Calculated properties

amorphous InGaZnO4 of low density (5.24 g/cm³), Zn atom (bonded to 3 O; 2.57 Å from the defect) at an O vacancy (charge 0; the missing O was bonded to 2 In and 2 Zn; nearest metals In at 2.1 Å, In at 2.1 Å, Zn at 2.5 Å, Zn at 2.6 Å and Ga at 3.7 Å) by r2SCAN meta-GGA (remark: not checked against measurements; a learned potential made the glass; includes a lasting rearrangement of the glass; with the core hole its sign may differ) → initial-state Zn 1s binding-energy shift (relative to its element's mean in the defect-free film) 0.67 eV, initial-state Zn 1s binding-energy shift (relative to the same atom without the defect) -0.13 eV